Computed values

Calculations on the reaction NiCp(NO)(g) + 2 SiH3Cl(g) → NiSi2(s) + 5/2 C2H2(g) + 2 H2(g) + NO(g) + 2 HCl(g) with CCSD(T) with measured sublimation enthalpies and rev-vdW-DF2's formation energy of the solid yield a reaction enthalpy at 298 K of 5.26 eV.

Calculations on the reaction Ti(N(CH3)2)4(g) + 1/3 Si3H8(g) → TiSi(s) + 4 CH3NCH2(g) + 10/3 H2(g) with ωB97M-V with measured sublimation enthalpies and rev-vdW-DF2's formation energy of the solid (remark: this method missed its lab check) yield a reaction enthalpy at 298 K of 3.52 eV.

Calculations on the reaction Co(iPr-amd)2(g) + CH3OH(g) → Co(s) + 2 HiPr-amd(g) + HCHO(g) (HiPr-amd: N,N'-diisopropylacetamidine, iPr-amd: N,N'-diisopropylacetamidinate) with ωB97M-V with measured sublimation enthalpies (remark: this method missed its lab check) yield a reaction enthalpy at 298 K of -0.25 eV.

With ωB97M-V with measured sublimation enthalpies, we obtain for the process that consumes Rh(CH$_{2}$CHCH$_{2}$)(CO)$_{2}$(g) and 3 HCOOH(g) and evolves 8 CO(g) and 11/2 H$_{2}$(g) per atom of solid rhodium deposited (remark: this method missed its lab check) a reaction enthalpy at 298 K of 4.57 eV.

Calculations on the reaction Cu(P(CH3)3)Cp(g) + [Al(CH3)2Cl]2(g) → Cu(s) + AlCp(g) + Al(CH3)Cl2(g) + P(CH3)3(g) + 3 CH3(g) with CCSD(T) with measured sublimation enthalpies yield a reaction enthalpy at 298 K of 7.55 eV.

With ωB97M(2) with measured sublimation enthalpies and rev-vdW-DF2's formation energy of the solid, we obtain for the reaction 2 Ni(iPr-dad)2(g) + 3 [Al(CH3)2Cl]2(g) → Ni2Al3(s) + 3/2 AlCl3(g) + 3/2 AlCl(g) + 12 CH3CCH(g) + 8 HCN(g) + 22 H2(g) (iPr-dad: 1,4-diisopropyl-1,4-diazabutadiene) (remark: the same calculation in ωB97M-V missed its lab check) a reaction enthalpy at 298 K of 41.90 eV.

Calculations on the reaction Ru(CH2CHCHCH2)(CO)3(g) + 0.6136 chd(g) → Ru(s) + 21/22 C6H6(g) + 19/22 CH2CHCHCH2(g) + 3/2 CO2(g) (chd: 1,3-cyclohexadiene) with ωB97M(2) with measured sublimation enthalpies (remark: the same calculation in ωB97M-V missed its lab check) yield a reaction enthalpy at 298 K of -0.49 eV.

Calculations on the reaction Ni(CH2CHCH2)2(g) + 17/2 O2(g) → Ni(s) + 6 CO2(g) + 5 H2O(g) with CCSD(T) with measured sublimation enthalpies yield a reaction enthalpy at 298 K of -38.63 eV.

Calculations on the reaction 1/2 [ScCl3]2(g) + 4 SiH4(g) → ScSi(s) + 3 SiH3Cl(g) + 7/2 H2(g) with ωB97M-V with measured sublimation enthalpies and rev-vdW-DF2's formation energy of the solid (remark: this method missed its lab check) yield a reaction enthalpy at 298 K of 0.92 eV.

Calculations on the reaction Ir(CH2CHCH2)3(g) → Ir(s) + 3 CH2CCH2(g) + 3/2 H2(g) with ωB97M(2) with measured sublimation enthalpies (remark: the same calculation in ωB97M-V missed its lab check) yield a reaction enthalpy at 298 K of 4.23 eV.

With ωB97M-V with measured sublimation enthalpies, we obtain for the reaction MoO2(acac)2(g) + 11/3 O3(g) → Mo(s) + 10 CO(g) + 7 H2O(g) (acac: acetylacetonate) (remark: this method missed its lab check) a reaction enthalpy at 298 K of -23.10 eV.

Calculations on the reaction 2 WOCl4(g) + 3 HCHO(g) → W(s) + WO2Cl2(g) + 3 CO(g) + 6 HCl(g) with ωB97M(2) with measured sublimation enthalpies (remark: the same calculation in ωB97M-V missed its lab check) yield a reaction enthalpy at 298 K of 1.18 eV.

Calculations on the reaction Co(tmeda)Cl2(g) + 3 SiH3CH3(g) → CoSi2(s) + tmeda(g) + SiCl2(g) + 3/2 C2H2(g) + 15/2 H2(g) (tmeda: tetramethylethylenediamine) with ωB97M(2) with measured sublimation enthalpies and rev-vdW-DF2's formation energy of the solid (remark: the same calculation in ωB97M-V missed its lab check) yield a reaction enthalpy at 298 K of 5.27 eV.

Calculations on the reaction Ru(acac)2(CO)2(g) + Al(CH3)3(g) → RuAl(s) + 9/4 CHCCCH(g) + 6 CO(g) + 37/4 H2(g) (acac: acetylacetonate) with ωB97M(2) with measured sublimation enthalpies and rev-vdW-DF2's formation energy of the solid (remark: the same calculation in ωB97M-V missed its lab check) yield a reaction enthalpy at 298 K of 15.43 eV.

With ωB97M-V with measured sublimation enthalpies and rev-vdW-DF2's formation energy of the solid, we obtain for the reaction TiI4(gas) + 6 SiHCl3(gas) ⟶ TiSi2(solid) + 4 SiCl3I(gas) + 6 HCl(gas) (remark: this method missed its lab check) a reaction enthalpy at 298 K of 3.73 eV.

Calculations on the overall reaction Mo(PF$_{3}$)$_{6}$(g) + 4 Si$_{2}$Cl$_{6}$(g) = MoSi$_{2}$(s) + 6 SiCl$_{4}$(g) + 6 PF$_{3}$(g) with ωB97M(2) with measured sublimation enthalpies and rev-vdW-DF2's formation energy of the solid (remark: the same calculation in ωB97M-V missed its lab check) yield a reaction enthalpy at 298 K of 0.68 eV.

With CCSD(T) with measured sublimation enthalpies and rev-vdW-DF2's formation energy of the solid, we obtain for the reaction ScCp3(g) + 3/2 [AlI3]2(g) + 6 H2(g) → Al3Sc(s) + 3 CpH(g) + 9 HI(g) a reaction enthalpy at 298 K of 11.86 eV.

Calculations on the reaction TiCpCl3(g) + 3 Al(C2H5)3(g) → TiAl(s) + AlCp(g) + AlCl3(g) + 9 C2H4(g) + 9/2 H2(g) with ωB97M-V with measured sublimation enthalpies and rev-vdW-DF2's formation energy of the solid (remark: this method missed its lab check) yield a reaction enthalpy at 298 K of 8.14 eV.

Calculations on the reaction 5 TiCl4(g) + 16 Si2Cl6(g) → Ti5Si3(s) + 29 SiCl4(g) with ωB97M(2) with measured sublimation enthalpies and rev-vdW-DF2's formation energy of the solid (remark: the same calculation in ωB97M-V missed its lab check) yield a reaction enthalpy at 298 K of -4.08 eV.

With ωB97M-V with measured sublimation enthalpies and rev-vdW-DF2's formation energy of the solid, we obtain for the reaction Cu(hfac)(cod)(g) + 2/3 [AlH(CH3)2]3(g) → CuAl(s) + Al(hfac)(CH3)2(g) + cod(g) + 2 CH4(g) (cod: 1,5-cyclooctadiene, hfac: hexafluoroacetylacetonate) (remark: this method missed its lab check) a reaction enthalpy at 298 K of -2.76 eV.

Calculations on the reaction Pt(CH3)2(cod)(g) + 20 N2O(g) → Pt(s) + 10 CO2(g) + 9 H2(g) + 20 N2(g) (cod: 1,5-cyclooctadiene) with ωB97M-V with measured sublimation enthalpies (remark: this method missed its lab check) yield a reaction enthalpy at 298 K of -59.85 eV.

With CCSD(T) with measured sublimation enthalpies and rev-vdW-DF2's formation energy of the solid, we obtain for the reaction 5 MoCl4(g) + 29/3 SiH3CH3(g) → Mo5Si3(s) + 20/3 SiCl3CH3(g) + 13 H2(g) + 3 CH4(g) a reaction enthalpy at 298 K of -25.12 eV.

With ωB97M-V with measured sublimation enthalpies, we obtain for the reaction 4 Ti(CH3)Cl3(g) → Ti(s) + 3 TiCl4(g) + 4 CH3(g) (remark: this method missed its lab check) a reaction enthalpy at 298 K of 6.68 eV.

Calculations on the reaction Ru(acac)2(CO)2(g) + 6 AlH3(N(CH3)3)(g) → RuAl6(s) + 2 CH3CCC(CH3)O(g) + 6 N(CH3)3(g) + 2 CO(g) + 8 H2(g) + 2 H2O(g) (acac: acetylacetonate) with CCSD(T) with measured sublimation enthalpies and rev-vdW-DF2's formation energy of the solid yield a reaction enthalpy at 298 K of 3.10 eV.